RbK2Bi (space group Fm-3m), Ba substituting for Rb, 1 in 8 | PBEsol (remark: doubtful: the moment doesn't fit the electron count, so bands are partly filled on this k-mesh) | total spin moment m_s of the cell: 0.750 Bohr magnetons | maximum site-projected spin moment: 0.092 Bohr magnetons
InScN2 (space group Pmmm, orthorhombic), neutral N vacancy (next to 2 In and 4 Sc), 24-atom supercell | HSE06 | theoretical maximum bandgap in the neighbourhood of the Fermi energy: 1.404 eV | theoretical energy of the lowest unoccupied state relative to the highest occupied state: 0.000 eV